NbOBr2F (Imm2, no. 44) by rev-vdW-DF2 → magnetization M 0.0 μB per atom
LiNbSi2P4 (P63/mmc, no. 194) by r2SCAN+rVV10 → magnetization M 0.0 μB per atom
Ca2Mg2Cd7 (Ibam) by DFT (PBEsol) → magnetization M 0.0 μB per atom
CrTiO5 (P4/n, no. 85) by r2SCAN meta-GGA → magnetization M 0.0 μB per atom
ScHfTi2N4 (P4/mmm, no. 123) by r2SCAN meta-GGA → magnetization M 0.0 μB per atom
RbTl2BrCl2 (P4/mmm, no. 123) by r2SCAN+rVV10 → magnetization M 0.0 μB per atom
KBaScF6 (P3, no. 143) by r2SCAN meta-GGA → magnetization M 0.0 μB per atom
Sc2ZrN3 (P4/nmm) by r2SCAN meta-GGA → magnetization M 0.0 μB per atom
AgBC4N4 (P-43m) by r2SCAN meta-GGA → magnetization M 0.0 μB per atom
Ga(NH2)F2 (C2221, no. 20) by HSE06+D3 → magnetization M 0.0 μB per atom
FeNiP4 (P21, no. 4) by r2SCAN+rVV10 → magnetization M 0.0 μB per atom
BaAu3Ge (I4mm, no. 107) by DFT (PBE) → magnetization M 0.0 μB per atom
Na3C (P-3, no. 147) by r2SCAN+rVV10 → magnetization M 0.0 μB per atom
K2Au (I4/mmm, no. 139) by DFT (PBE) → magnetization M 0.0 μB per atom
LiSnN (R-3m, no. 166) by r2SCAN+rVV10 → magnetization M 0.0 μB per atom
SrIr6Sb4 (P-6m2, no. 187) by r2SCAN meta-GGA → magnetization M 0.0 μB per atom
NbSeCl (P63mc, no. 186) by optB86b-vdW → magnetization M 0.0 μB per atom
RbMnSe2 (I-4m2, no. 119) by r2SCAN meta-GGA → magnetization M 1.0 μB per atom
BC (F-43m, no. 216) by r2SCAN meta-GGA → magnetization M 0.0 μB per atom
BaMg2Al3 (P6/mmm, no. 191) by DFT (PBEsol) → magnetization M 0.0 μB per atom
Mg3Pd3GeSb2 (P3m1, no. 156) by r2SCAN meta-GGA → magnetization M 0.0 μB per atom
ScAl2O3N (R3m) by r2SCAN meta-GGA → magnetization M 0.0 μB per atom
La2ZnAs4 (P-4m2, no. 115) by r2SCAN+rVV10 → magnetization M 0.0 μB per atom
LaPdSiH (P4/nmm, no. 129) by r2SCAN meta-GGA → magnetization M 0.0 μB per atom
K2NiF4-type K2MgF4 by r2SCAN+rVV10 → magnetization M 0.0 μB per atom
ordered Mg0.5Zn0.5Se (P-4m2, no. 115) by r2SCAN+rVV10 → magnetization M 0.0 μB per atom
LiTaSiO5 (P21/c, no. 14) by r2SCAN+rVV10 → magnetization M 0.0 μB per atom
Rb2UO4 (I4/mmm) by r2SCAN meta-GGA → magnetization M 0.0 μB per atom
ThRu2B2 (Fddd, no. 70) by r2SCAN meta-GGA → magnetization M 0.0 μB per atom
Na3TlGeO4 (P212121, no. 19) by DFT-LDA → magnetization M 0.0 μB per atom
Nb6PdAu (Pm-3, no. 200) by r2SCAN+rVV10 → magnetization M 0.0 μB per atom
kiddcreekite Cu6SnWS8 by r2SCAN meta-GGA → magnetization M 0.0 μB per atom